With rev-vdW-DF2, we obtain for Cl* on Si-terminated NiSi2(111) with CH2CHCH2* preadsorbed at a coverage of 5.2 nm⁻² (supercell area of 1.15 nm²) (remark: the surface itself rearranges; the layer has a lower arrangement that the search missed; the search may have missed a lower arrangement of the layer) a q_ads (Bader) of -0.74 e, a work function shift upon adsorption of 0.15 eV and a highest-frequency harmonic mode of the adsorbate of 275 cm-1.

Calculations on Si2Cl6 on Si-terminated NbSi2(10-12) with 5.2 I atoms per nm² preadsorbed (supercell area of 1.53 nm²) with rev-vdW-DF2 yield a q_ads (Bader) of -0.04 e, a work function shift upon adsorption of -0.11 eV and a highest-frequency harmonic mode of the adsorbate of 591 cm-1.